reaction Ir(CH2CHCHCH2)(Cp)* → Ir(Cp)* + CH2CHCHCH2* on Ir(211) by rev-vdW-DF2 -> Ir-C distance in the transition state (breaking bond) 2.67 Å, magnitude of the transition state's imaginary frequency (rigid slab) 195 cm-1, net Bader charge on the adsorbate in the transition state -0.20 e, zero-point correction to the forward barrier -0.05 eV
reaction IrCp(CO)2* → IrCp(CO)* + CO* on Si-terminated IrSi(011) (axes b < a < c) by rev-vdW-DF2 -> Ir-C distance in the transition state (breaking bond) 2.63 Å, magnitude of the transition state's imaginary frequency (rigid slab) 72 cm-1, net Bader charge on the adsorbate in the transition state -0.91 e, zero-point correction to the forward barrier -0.01 eV
the reaction Ir(cyclo[CCHCHCHCH])(CO)2* → Ir(CO)2* + cyclo[CCHCHCHCH]* on Al/Ir-terminated IrAl(110) by rev-vdW-DF2 -> Ir-C distance in the transition state (breaking bond) 2.75 Å, magnitude of the transition state's imaginary frequency (rigid slab) 190 cm-1, net Bader charge on the adsorbate in the transition state -1.37 e, zero-point correction to the forward barrier -0.04 eV